amorphous Ge$_{23}$As$_7$Se$_{39}$S$_{31}$ | r2SCAN with HSE06's shift (remark: a learned potential made the glass; this method failed a lab check: Tauc gap, between like materials) | calculated Tauc gap energy E$_T$ 2.04 eV